DFT results

crystal; system; theory; remark; Si 2p core-level shift relative to the same atom in the defect-free structure [eV]
SiO2-on-silicon system with (001) substrate orientation; "Si atom (bonded to 3 Si at 2.35 to 2.40 Å; 0.0 Å from the defect's centre; 0.4 Å into the Si from the interface) at a Si dangling bond (backed by three Si, a model of the Pb1 centre) (charge -1; 0.4 Å into the Si from the interface) in a stack"; r2SCAN ΔSCF on HSE06 geometries; "atoms' shifts narrowly missed their lab check; one small model of the interface; the frozen core made Si's shifts 12% too large in test molecules"; -1.70